First-principles data

crystal & symmetry & theory & result \\
\hline
WRu$_3$ & I4/mmm & r²SCAN & absorptive part of the interband relative permittivity at 0.5 eV 126; absorptive part of the interband relative permittivity at 0.75 eV 94; absorptive part of the interband relative permittivity at 1 eV 58; absorptive part of the interband relative permittivity at 1.25 eV 50; absorptive part of the interband relative permittivity at 1.5 eV 49; absorptive part of the interband relative permittivity at 2 eV 39 \\
Sr$_2$Pd$_3$PtIn$_4$ & P-4m2 & r²SCAN & absorptive part of the interband relative permittivity at 0.5 eV 91; absorptive part of the interband relative permittivity at 0.75 eV 53; absorptive part of the interband relative permittivity at 1 eV 34; absorptive part of the interband relative permittivity at 1.25 eV 24; absorptive part of the interband relative permittivity at 1.5 eV 19; absorptive part of the interband relative permittivity at 2 eV 10 \\
GdCdSn$_2$ & P4/mmm & r²SCAN & absorptive part of the interband relative permittivity at 3 eV 13; absorptive part of the interband relative permittivity at 5 eV 6.9 \\
CaPt$_8$P$_2$ & C2/m & r²SCAN & absorptive part of the interband relative permittivity at 3 eV 12; absorptive part of the interband relative permittivity at 5 eV 6.7 \\
NbB3 & C2/c & r²SCAN & absorptive part of the interband relative permittivity at 3 eV 13; absorptive part of the interband relative permittivity at 5 eV 9.9 \\
Zr$_3$Cu$_3$Al$_2$ & P6$_3$/mcm & r²SCAN & absorptive part of the interband relative permittivity at 0.5 eV 71; absorptive part of the interband relative permittivity at 0.75 eV 42; absorptive part of the interband relative permittivity at 1 eV 30; absorptive part of the interband relative permittivity at 1.25 eV 27; absorptive part of the interband relative permittivity at 1.5 eV 29; absorptive part of the interband relative permittivity at 2 eV 30 \\
Ni3Al9Si & P63/mmc & r²SCAN & absorptive part of the interband relative permittivity at 0.5 eV 193; absorptive part of the interband relative permittivity at 0.75 eV 121; absorptive part of the interband relative permittivity at 1 eV 69; absorptive part of the interband relative permittivity at 1.25 eV 49; absorptive part of the interband relative permittivity at 1.5 eV 40; absorptive part of the interband relative permittivity at 2 eV 32 \\
Rh$_2$PtSn & P4/mmm & r²SCAN & absorptive part of the interband relative permittivity at 0.5 eV 20; absorptive part of the interband relative permittivity at 0.75 eV 23; absorptive part of the interband relative permittivity at 1 eV 30; absorptive part of the interband relative permittivity at 1.25 eV 39; absorptive part of the interband relative permittivity at 1.5 eV 39; absorptive part of the interband relative permittivity at 2 eV 34 \\
LaMgB & Cmcm & r²SCAN & absorptive part of the interband relative permittivity at 0.5 eV 58; absorptive part of the interband relative permittivity at 0.75 eV 36; absorptive part of the interband relative permittivity at 1 eV 33; absorptive part of the interband relative permittivity at 1.25 eV 28; absorptive part of the interband relative permittivity at 1.5 eV 24; absorptive part of the interband relative permittivity at 2 eV 14 \\
Hf2Co2In & Immm & r²SCAN & absorptive part of the interband relative permittivity at 0.5 eV 56; absorptive part of the interband relative permittivity at 0.75 eV 43; absorptive part of the interband relative permittivity at 1 eV 36; absorptive part of the interband relative permittivity at 1.25 eV 30; absorptive part of the interband relative permittivity at 1.5 eV 29; absorptive part of the interband relative permittivity at 2 eV 20 \\
BaCu5Au7 & Imm2 & r²SCAN & absorptive part of the interband relative permittivity at 3 eV 8.6; absorptive part of the interband relative permittivity at 5 eV 4.7 \\
PbMgOsO$_6$ & P312 & r²SCAN & absorptive part of the interband relative permittivity at 3 eV 9.0; absorptive part of the interband relative permittivity at 5 eV 1.7 \\
NbW$_2$B$_4$ & Immm & r²SCAN & absorptive part of the interband relative permittivity at 3 eV 11; absorptive part of the interband relative permittivity at 5 eV 11 \\
Y6Bi2As3Te & C2/m & r²SCAN+rVV10 & absorptive part of the interband relative permittivity at 3 eV 11; absorptive part of the interband relative permittivity at 5 eV 9.8 \\
Y$_{12}$Cu$_5$Al & Immm & r²SCAN & absorptive part of the interband relative permittivity at 3 eV 8.3; absorptive part of the interband relative permittivity at 5 eV 5.1 \\
Pd$_8$AuGe$_2$ & Immm & r²SCAN & absorptive part of the interband relative permittivity at 3 eV 10; absorptive part of the interband relative permittivity at 5 eV 5.4 \\
Y$_3$NiSn$_3$Ge$_2$ & P-62m & r²SCAN & absorptive part of the interband relative permittivity at 3 eV 18; absorptive part of the interband relative permittivity at 5 eV 7.7 \\
Nb$_{14}$AlSn & P4/mmm & r²SCAN & absorptive part of the interband relative permittivity at 0.5 eV 81; absorptive part of the interband relative permittivity at 0.75 eV 52; absorptive part of the interband relative permittivity at 1 eV 54; absorptive part of the interband relative permittivity at 1.25 eV 50; absorptive part of the interband relative permittivity at 1.5 eV 37; absorptive part of the interband relative permittivity at 2 eV 24 \\
Cu$_2$AuGaSe$_4$ & I-42m & r²SCAN & absorptive part of the interband relative permittivity at 3 eV 3.1; absorptive part of the interband relative permittivity at 5 eV 7.8 \\
BaLaAu2Zn2 & P-3m1 & r²SCAN & absorptive part of the interband relative permittivity at 0.5 eV 68; absorptive part of the interband relative permittivity at 0.75 eV 58; absorptive part of the interband relative permittivity at 1 eV 45; absorptive part of the interband relative permittivity at 1.25 eV 23; absorptive part of the interband relative permittivity at 1.5 eV 16; absorptive part of the interband relative permittivity at 2 eV 8.6 \\
Ti$_2$NiB$_2$ & P4/mbm & r²SCAN & absorptive part of the interband relative permittivity at 3 eV 16; absorptive part of the interband relative permittivity at 5 eV 9.9 \\
TbNiGe & Pnma & r²SCAN & absorptive part of the interband relative permittivity at 3 eV 12; absorptive part of the interband relative permittivity at 5 eV 9.2 \\
Sc$_2$Ir$_5$AlB$_2$ & P4/mbm & r²SCAN & absorptive part of the interband relative permittivity at 3 eV 15; absorptive part of the interband relative permittivity at 5 eV 13 \\
MnNiSi & P-62m & r²SCAN & absorptive part of the interband relative permittivity at 0.5 eV 41; absorptive part of the interband relative permittivity at 0.75 eV 32; absorptive part of the interband relative permittivity at 1 eV 34; absorptive part of the interband relative permittivity at 1.25 eV 36; absorptive part of the interband relative permittivity at 1.5 eV 27; absorptive part of the interband relative permittivity at 2 eV 16 \\